Simulation summary

Task: estimate the r2SCAN result for the (11-21) surface of ThFe4Co (P-6m2).
Answer: surface energy γ 1.99 J m-2

Task: estimate the HSE06 result for BaCdS2 (Pnma).
Answer: calculated smallest direct band-gap energy Eg,dir 2.64 eV and calculated electronic band gap Eg with SOC included 2.64 eV

Task: estimate the r2SCAN result for Nb3Ni (Pm-3n).
Answer: magnetic moment per atom 0.00 Bohr magnetons per atom

Task: estimate the r2SCAN result for orthorhombic CdGaON (No. 29).
Answer: volume 13.4 Å^3/atom

Q: What does r²SCAN+rVV10 give for a Li interstitial defect in orthorhombic ordered MgTe₀.₇₅S₀.₂₅ (No. 25) (remark: may include the filling of a band)?
A: The binding energy of a single interstitial Li atom is -0.46 eV and the voltage for inserting one lithium atom is -0.46 V.

Task: estimate the a learned potential, on slabs that it relaxed and DFT didn't result for hexagonal tantalum aluminum boride (Ta₃AlB₈) (No. 191).
Answer: average surface energy of the equilibrium crystal shape from slabs relaxed with a machine-learned potential rather than DFT 2.29 J m-2, fractional contribution of the dominant facet family to the Wulff surface area, using MLFF-relaxed rather than DFT-relaxed slabs 45 %, Wulff shape flatness (MLIP-relaxed slabs, no DFT relaxation) 1.07, Wulff shape elongation (MLIP-relaxed slabs, no DFT relaxation) 1 and ECS sphericity from MLFF-relaxed slabs without DFT relaxation 0.94

Task: estimate the r2SCAN result for Sr5In3 (I4/mcm).
Answer: formation enthalpy -0.46 eV per atom

Q: What does HSE06 give for Sr5Ga2As6 (Pbam)?
A: The calculated bandgap energy is 0.53 eV.